Compound & Case & Functional & Remark & Result \\
\hline
single In atom on S-deficient freestanding monolayer 1T-ZrS$_2$, one S atom removed from the top surface & where it lands from below & r²SCAN+rVV10 & the spin state depends on the k-mesh & Hirshfeld moment on In 0.00 μB; total spin magnetic moment 1 μB \\
gaseous OsF⁻ & quintet, anion of: osmium monofluoride & ωB97X-D3(BJ) & - & ZPVE 0.029 eV; vibrational wavenumber in the harmonic approximation 460 1/cm \\